DFT results

- In2ThSnTe4 in P2/m: r²SCAN+rVV10 energy above hull 94 meV/atom, cohesive energy 3.80 eV/atom, density 6.51 g/cm³, formation energy with spin-orbit coupling -0.651 eV/atom